Computed values

Formula	Space group	Functional	Bulk modulus [GPa]
B₁₈Li₈O	C2/m, monoclinic	DFT (r2SCAN)	128
La₄O₁₅SrTi₄	P321, trigonal	DFT (PBEsol)	167